Computed values

a free-standing (001) film of 12 cation layers cut from polar orthorhombic (Pca21) HfO2 (polar axis c, with 2 H2O taken up on each face and 1 × (H⁺ taken off on the positive face and H⁺ added on the negative face) per 26 Å² cell) was studied in r2SCAN+rVV10 (remark: not checked against measurements), where its mean bond length of OH bound to 2 cations (at the polarization's negative face) equals 2.18 Å, its mean Bader charge of OH bound to 2 cations (at the polarization's negative face) equals -0.68 e, its mean bond length of H2O bound to 1 cation (at the polarization's negative face) equals 2.24 Å and its mean Bader charge of H2O bound to 1 cation (at the polarization's negative face) equals -0.02 e.

Within r2SCAN+rVV10, a polar o-phase (Pca21) ZrO₂ (100) film with 6 layers of metal ions and vacuum on both sides (polarization along c, HF adsorbed on both sides, 1 per side per 26 Å² surface cell) (remark: not checked against measurements) is found to have a mean bond length of OH bound to 2 cations (at the surface) of 2.17 Å and a mean Bader charge of OH bound to 2 cations (at the surface) of -0.69 e.

Within r2SCAN+rVV10, a slab model of the tetragonal Hf₀.₅Zr₀.₅O₂ (101) surface (P42/nmc, free-standing, 5 cation layers) (indexing cell: 3.6 × 3.6 × 5.2 Å, cation order: alternating Hf/Zr planes, H₂O coverage: 1 per 45 Å² cell on each face) (remark: not checked against measurements; sensitive to the arrangement of H) is found to have a mean bond length of OH bound to 2 cations (at the face with the lower vacuum level) of 2.23 Å and a mean Bader charge of OH bound to 2 cations (at the face with the lower vacuum level) of -0.71 e.